Computed values

When the band of the Si-Cl stretch of Cl bonded to Si (one mode per cell) at the reacting site before the step H(g) + Cl* → HCl(g) (at a surface Si atom) on Si(001)-(2×1):Cl surface (simulation cell of 2.4 nm²) is calculated with r2SCAN+rVV10, the wave number (harmonic) is 549 1/cm. When a gain peak (mostly the antisymmetric deformation of CH3 bonded to Si) in the infrared difference spectrum (after less before, reacting groups only, field normal to the surface, 20 cm-1 line width) of the step N-H* + SiMe3(NMe2) → N-SiMe3* + HNMe2 on α-cristobalite SiO2(101) slab bearing 4.9 NH2 per square nanometer of surface (simulation cell of 1.6 nm²) is calculated with r2SCAN+rVV10 (remark: such values missed their lab check in r2SCAN+rVV10; one of several forms of this termination; the product may have lower forms), the wave number (harmonic) is 1454 1/cm.